Formula; Symmetry; System; Theory; Remark; Result
Hf2V3Co; R-3m; +1% uniaxial strain along [11-20]; HSEsol; -; calculated VBM–CBM gap 0.0 eV
Al1 As1 Ga3 N2 Sb1; Pmm2; -; SCAN; doubtful: it includes the strain energy of another functional's geometry; enthalpy of formation -0.1 eV atom⁻¹
TaW2Si6; C222; -; r2SCAN; -; atomic volume 14 Å3/atom
rubidium potassium beryllium phosphide Rb2K2BeP2; R3m; -; PBEsol; -; "speed of sound (longitudinal, polycrystalline) 3.533 km/s; vt (polycrystal) 1.878 km/s; Debye temperature from elastic constants 194.4 K"
F1 Ru1 S1; P3m1; -; r²SCAN+rVV10; -; "lattice parameter along the a axis 3.391 angstrom; lattice parameter c 4.573 angstrom; calculated density 5.546 g/cm3; average nearest-neighbor distance 2.233 angstrom"
Ag1 La1 Mo1 O8 W1; I-4; -; r2SCAN; -; atomic volume 14 Å3/atom
Al4 As5 P3 Sr6; P1; -; LDA; doubtful: it includes the strain energy of another functional's geometry; enthalpy of formation -1.0 eV atom⁻¹
Zn4SeTe3; R3m; -; r2SCAN; -; enthalpy of formation -0.6 eV atom⁻¹
Ca4 Se3 Sr2 Te3; C2/m; -; AM05; doubtful: it includes the strain energy of another functional's geometry; enthalpy of formation -1.8 eV atom⁻¹
cobalt nickel cadmium nitride Co2NiCdN; P4/mmm; -; PET-OMat-S (machine-learned potential); -; "shear modulus (VRH average) 78.55 GPa; Hill-averaged Young's modulus 205.2 GPa; elastic constant C11 292.3 GPa; elastic constant C12 113.5 GPa; elastic constant C13 122.5 GPa; elastic constant C33 283.4 GPa"
iridium ruthenium germanide IrRuGe; P-62m; -; SevenNet-l3i5 (machine-learned potential); without LO-TO splitting; maximum zone-center phonon frequency (no LO-TO splitting) 292 cm⁻¹
Cd1 Se2 Sn2 Te1; P3m1; +3% biaxial strain in the (0001) plane; r2SCAN; -; calculated VBM–CBM gap 0.3 eV
aluminum orthoniobate; F-43m; -; PBEsol; -; calculated VBM–CBM gap 5.0 eV
As5 Ga3 In3 N1; Pmm2; -; PBEsol; -; atomic volume 23 Å3/atom
strontium magnesium sulfide Sr5MgS6; C2/m; +2.4% uniaxial strain along [010]; GLLB-SC; -; calculated minimum direct energy gap 5.365 eV
Cd3 Mg3 Se2 Te4; P3m1; +1% biaxial strain in the (0001) plane, other dimensions held; PBEsol; -; "total energy per atom referenced to zero strain 1.823 meV/atom; average of the two in-plane principal stresses (tension taken as positive) 0.914 GPa"